Calculated properties

Formula  System  Method  On-site force constant (stiffest axis, with all other atoms held) [eV/Å²]  On-site force constant (middle axis, with all other atoms held) [eV/Å²]  On-site force constant (softest axis, with all other atoms held) [eV/Å²]
Si  O–Au complex (O_i–Au_Si), charge 0, Cs symmetry, atom: the defect's O, with 2 Si as neighbours  DFT (r2SCAN)  55.7  2.90  1.42
alpha-quartz SiO2  F–P complex (F_i–P_Si), charge +1, C1 symmetry, atom: the defect's P, with 4 O as neighbours  DFT (r2SCAN)  72.0  65.8  62.4